Computed values

Task: estimate the DFT (r2SCAN) result for monoclinic AgIrS2 (P2/c).
Answer: field gradient Vzz (Ag) -19.9 ×10²¹ V/m², field gradient's asymmetry (Ag) 0.12, field gradient Vzz (S) 1.06 ×10²¹ V/m², field gradient's asymmetry (S) 0.75, quadrupole coupling size (S) 1.79 MHz and highest NQR line (S) 0.975 MHz

Q: What does DFT (r2SCAN) give for trigonal O8P2SnSr (P-3)?
A: The field gradient Vzz (P) is -3.18 ×10²¹ V/m² and the field gradient's asymmetry (P) is 0.00.

Q: What does r2SCAN+rVV10 give for tetragonal BiLa4Sb2 (I-42d)?
A: The field gradient Vzz (La) is -4.66 ×10²¹ V/m², the field gradient's asymmetry (La) is 0.32, the quadrupole coupling size (La) is 23.2 MHz, the highest NQR line (La) is 4.92 MHz, the field gradient Vzz (Bi) is 13.7 ×10²¹ V/m² and the field gradient's asymmetry (Bi) is 0.00.

Task: estimate the DFT (r2SCAN) result for trigonal GeSe2Y3 (P-3m1).
Answer: field gradient Vzz (Ge) 2.48 ×10²¹ V/m², field gradient's asymmetry (Ge) 0.00, quadrupole coupling size (Ge) 11.8 MHz, highest NQR line (Ge) 1.96 MHz, field gradient Vzz (Se) -1.48 ×10²¹ V/m² and field gradient's asymmetry (Se) 0.00

Q: What does r2SCAN+rVV10 give for orthorhombic AuCaScTe3 (Cmcm)?
A: The field gradient Vzz (Ca) is -0.80 ×10²¹ V/m², the field gradient's asymmetry (Ca) is 0.47, the quadrupole coupling size (Ca) is 0.793 MHz, the highest NQR line (Ca) is 0.166 MHz, the field gradient Vzz (Sc) is 2.09 ×10²¹ V/m² and the field gradient's asymmetry (Sc) is 0.57.

Q: What does r2SCAN+U give for orthorhombic F6KMgMo (Imma)?
A: The field gradient Vzz (K) is -1.46 ×10²¹ V/m², the field gradient's asymmetry (K) is 0.78, the quadrupole coupling size (K) is 2.13 MHz, the highest NQR line (K) is 1.17 MHz, the field gradient Vzz (Mg) is -1.97 ×10²¹ V/m² and the field gradient's asymmetry (Mg) is 0.11.

Task: estimate the r2SCAN+rVV10 result for monoclinic CaCl6K2Pb (P2_1/c).
Answer: field gradient Vzz (K) -0.98 ×10²¹ V/m², field gradient's asymmetry (K) 0.72, quadrupole coupling size (K) 1.43 MHz, highest NQR line (K) 0.776 MHz, field gradient Vzz (Ca) 0.35 ×10²¹ V/m² and field gradient's asymmetry (Ca) 0.47

Task: estimate the r2SCAN+rVV10 result for monoclinic C16H14CaO8 (C2/c).
Answer: field gradient Vzz (Ca) 0.80 ×10²¹ V/m², field gradient's asymmetry (Ca) 0.59, quadrupole coupling size (Ca) 0.791 MHz and highest NQR line (Ca) 0.163 MHz

Task: estimate the DFT (r2SCAN) result for trigonal La3Rh2 (P-3m1).
Answer: field gradient Vzz (Rh) -3.19 ×10²¹ V/m² and field gradient's asymmetry (Rh) 0.00

Task: estimate the r2SCAN+rVV10 result for LiTl2AgSe2 (Ibam).
Answer: field gradient Vzz (Li) 0.023 ×10²¹ V/m², field gradient's asymmetry (Li) 0.37, quadrupole coupling size (Li) 0.022 MHz, highest NQR line (Li) 0.011 MHz, field gradient Vzz (Tl) 4.32 ×10²¹ V/m² and field gradient's asymmetry (Tl) 0.27

Q: What does DFT (r2SCAN) give for monoclinic AlGa2Zr2 (C2/m)?
A: The field gradient Vzz (Al) is 1.54 ×10²¹ V/m², the field gradient's asymmetry (Al) is 0.37, the quadrupole coupling size (Al) is 5.45 MHz and the highest NQR line (Al) is 1.59 MHz.

Task: estimate the DFT (r2SCAN) result for tetragonal FGdSe (P4/nmm).
Answer: field gradient Vzz (Gd) 6.27 ×10²¹ V/m², field gradient's asymmetry (Gd) 0.00, quadrupole coupling size (Gd) 193 MHz, highest NQR line (Gd) 96.3 MHz, field gradient Vzz (Se) -4.60 ×10²¹ V/m² and field gradient's asymmetry (Se) 0.00

Q: What does DFT (r2SCAN) give for monoclinic BaRhSn (P2_1/c)?
A: The field gradient Vzz (Ba) is 4.30 ×10²¹ V/m², the field gradient's asymmetry (Ba) is 0.99, the quadrupole coupling size (Ba) is 24.5 MHz, the highest NQR line (Ba) is 14.2 MHz, the field gradient Vzz (Rh) is 8.01 ×10²¹ V/m² and the field gradient's asymmetry (Rh) is 0.67.

Q: What does DFT (r2SCAN) give for tetragonal ordered Sr0.5Ca0.5RhGe (P4mm)?
A: The field gradient Vzz (Sr) is -3.65 ×10²¹ V/m², the field gradient's asymmetry (Sr) is 0.00, the quadrupole coupling size (Sr) is 26.9 MHz, the highest NQR line (Sr) is 4.49 MHz, the field gradient Vzz (Ca) is 0.02 ×10²¹ V/m² and the field gradient Vzz (Rh) is 0.80 ×10²¹ V/m².

Task: estimate the DFT (r2SCAN) result for SrCu8P4 (I4/m).
Answer: field gradient Vzz (Sr) 2.07 ×10²¹ V/m², field gradient's asymmetry (Sr) 0.00, quadrupole coupling size (Sr) 15.3 MHz, highest NQR line (Sr) 2.55 MHz, field gradient Vzz (P) 1.34 ×10²¹ V/m² and field gradient's asymmetry (P) 0.73

Q: What does DFT (r2SCAN) give for tetragonal Au5BiSi2Sr (P4/mmm)?
A: The field gradient Vzz (Bi) is 18.6 ×10²¹ V/m², the field gradient's asymmetry (Bi) is 0.00, the quadrupole coupling size (Bi) is 190 MHz and the highest NQR line (Bi) is 31.6 MHz.